[rev-vdW-DF2] HCOOH/Rh(211) with 1.7 acac nm⁻² preadsorbed, 1.78 nm² cell, acac: acetylacetonate (remark: this method missed its lab check on clean surfaces; the clean surface's cell may differ in width): weakening of adsorption relative to the clean surface (positive if weaker) = 0.05 eV